Computed values

When zirconium dodecaboride (Fm-3m) (-1% (001) biaxial strain) is calculated with DFT (LDA), the computed band gap is 0.0 eV. In experiments on unstrained ZrB12 (Fm-3m), the band gap is 0 eV (a metal, no gap).
When Mn4 Ni5 (I4/mmm) (+3% (001) biaxial strain) is calculated with HISS (remark: not the ground state), the computed band gap is 0.0 eV.
When Ni4 Rh1 (I4/mmm) (+1% (001) biaxial strain) is calculated with DFT-PBEsol, the computed band gap is 0.0 eV.
We ran DFT (LDA) on L10 titanium aluminide (uniaxial strain ε = +2.25% along [110]) and found that its computed band gap is 0.0 eV. Measurements on unstrained TiAl (phase not stated) find a band gap of 0 eV (metallic, no gap).
We ran DFT-HSE06 on Pd3Sn (Fm-3m) (on the lattice of Cu3Sn) and found that its computed band gap is 0.0 eV.
We ran DFT-r2SCAN on Ag2 In1 La4 Rh1 (R-3m) (+1% (0001) biaxial strain) and found that its computed band gap is 0.0 eV.
When Cu1 Pd8 (I4/mmm) is calculated with HSE03, the computed band gap is 0.0 eV.
We ran DFT-PBEsol on Cu1 Ru1 W1 (I4mm) (-1% (110) biaxial strain) and found that its computed band gap is 0.0 eV.